Computed values

Within RPBE + transition-state theory with r²SCAN vibrations, orthorhombic Cu3Al (space group Pmmn) (0.2 at.% Cu excess, a < b) (remark: the same calculation in r2SCAN missed its lab check on diffusion in compounds; leaves out a mechanism that could be faster; a lower path may exist) is found to have an Ea of Cu net-transport diffusivity (not tracer) at 300 °C, ∥ c of 1.68 eV, a log10 D_Cu (cm²/s) at 100 °C, ∥ c, net transport, not tracer of -23.7, a log10 D_Cu (cm²/s) at 300 °C, ∥ c, net transport, not tracer of -15.7 and a log10 D_Cu (cm²/s) at 400 °C, ∥ c, net transport, not tracer of -13.5.